lead telluride PbTe (#63) / r2SCAN+rVV10 / computed band-gap energy 0.9 eV; vs measured: PbTe (rock salt, Fm-3m): band gap 0.31 eV (300 K)